Computed values

A Ga atom (in C2H7GaNO; bonded to O and N, and to 2 O of the surface) of the adsorbed product of the step O-Ga(NMe2)2* + H2O → O-Ga(NMe2)(OH)* + HNMe2 (earlier: Ga(NMe2)3 monomer binds at O-H and loses NMe2 as HNMe2) on amorphous InGaZnO4 with 6.9 OH per nm² (coverage 0.86 per nm²) was studied in r2SCAN ΔSCF on r2SCAN+rVV10 geometries (remark: its lab check passed, but had no case like this; one small patch, and a learned potential made the glass; the surface is metastable, as it has a lower form; the product may have lower forms), where its Ga 2p3/2 chemical shift referenced to the substrate's own Ga 2p3/2 line equals 0.70 eV, its initial-state term of ΔE_B(Ga 2p3/2) relative to the substrate line equals 0.32 eV and its final-state contribution to the Ga 2p3/2 core-level shift relative to the substrate peak equals 0.38 eV.
A surface Ga atom (bonded to 3 As, and to N of the adsorbate; 0.2 Å below the adsorbate-free surface's top heavy atom) beside the adsorbed product of the step N2H4 → NHNH2* + H* (N2H4 dissociates at a bond to H) on bare GaAs(110) (coverage 0.74 per nm²) was studied in HSE06 ΔSCF on r2SCAN+rVV10 geometries (remark: its lab check passed, but had no case like this; the product may have lower forms), where its Ga 2p3/2 chemical shift referenced to the substrate's own Ga 2p3/2 line equals -0.05 eV.
A Ga atom (bonded to 3 C, and to F of the surface) of intact adsorbed GaMe3 on AlN(0001) with 3/4 ML of F (1 ML = one per top-layer Al atom) (areal coverage of 1.00 per square nanometer) was studied in HSE06 ΔSCF on r2SCAN+rVV10 geometries (remark: not checked against measurements; the slab has an unscreened polarization field; at best metastable, as a reacted form is lower; a bond of the surface opens), where its chemical shift of the Ga 2p3/2 binding energy referenced to Ga bonded to 3 C in trimethylgallium (TMG) vapor equals 0.66 eV.